* ordered Mg0.5Cd0.5O [Pmmn], (010) surface, 9.0 Å thick film: HSE06 hybrid DFT electron affinity (EA) 2.98 eV
* Li2BaSrSb2 [P-3m1], (11-20) surface, 7.2 Å film: TASK electron affinity (EA) 1.32 eV
* In4N3As [P3m1], (11-20) surface, 3.7 Å film: DFT (PBEsol) electron affinity (EA) 4.00 eV
* LaCN2F, (110)-oriented slab, film thickness ~13 Å, plane indexed on the ordered lattice, Cl replacing the outermost F atoms: DFT (PBEsol) electron affinity (EA) 3.42 eV
* CaLaCuTe3 [P21/m], (010) surface, 4.3 Å film: HSE06 hybrid DFT electron affinity (EA) 3.07 eV
* MgZn2Te3 [C2221], (110) surface, 17.7 Å film: r2SCAN meta-GGA electron affinity (EA) 3.62 eV
* ordered RbCl0.8I0.2 [I4/mmm], (110) surface, 10.1 Å thick film: vdW-DF-cx electron affinity (EA) 1.61 eV
* SrGeF6 [R-3m], (11-20) surface, 7.1 Å film: DFT-LDA electron affinity (EA) 3.84 eV
* ordered Sc0.2In0.8N, (100)-oriented slab, ≈7-Å-thick layer, film plane {310} in the underlying cubic frame, outermost In exchanged for Ga: HSE06 hybrid DFT electron affinity (EA) 4.67 eV
* Ca2Ti2SnO8 [C2/m], (110) surface, 10.5 Å thick film: r2SCAN meta-GGA electron affinity (EA) 2.90 eV
* ordered In0.8Al0.2Sb [I-4m2], (100) surface, 9.1 Å thick film: HSE06 hybrid DFT electron affinity (EA) 3.67 eV
* BiSb3Se4Te2 [Cm], isolated sheet, 3L: HLE17 (remark: doubtful) electron affinity (EA) 5.79 eV
* Mo2STe3 [C2/m], sheet, 2 layers: DFT-LDA electron affinity (EA) 4.00 eV
* LaH2Cl [R-3m], isolated sheet, 1L: r2SCAN+D3(BJ) electron affinity (EA) 3.84 eV
* InGa4P2Sb3 [R3m], (11-20) surface, 4.2 Å thick film: DFT (PBEsol) electron affinity (EA) 3.81 eV
* NbVO5 [P4/nmm], (100) surface, 13.5 Å thick film: optPBE-vdW electron affinity (EA) 5.74 eV
* Cs2LiIrBr6 [P-3m1], (11-20) surface, 11.2 Å thick film: r2SCAN meta-GGA electron affinity (EA) 3.74 eV
* Al2NP [Pmc2_1], (110) surface, 15.1 Å thick film: HLE17 electron affinity (EA) 4.40 eV
* NaSr3Sb2H [Immm], (100) surface, 9.4 Å thick film: HSE06 hybrid DFT electron affinity (EA) 2.06 eV
* Lu2O2Se [P63/mmc], (11-20) surface, 7.4 Å film: HSE06 hybrid DFT electron affinity (EA) 2.45 eV
* ScSbS3 [P21/m], sheet, 2 layers: EV93 electron affinity (EA) 4.30 eV
* MgHgZnS3 [Imm2], (010) surface, 4.0 Å film: DFT-LDA electron affinity (EA) 4.10 eV
* NaCl-type lithium iodide, (110) surface, 10.5 Å thick film: HSE06 hybrid DFT electron affinity (EA) 1.87 eV; vs experiment: LiI (Fm-3m): electron affinity = 1.4 eV
* α-TeO2 [P41212], (101) surface, 8.1 Å film: WC electron affinity (EA) 3.50 eV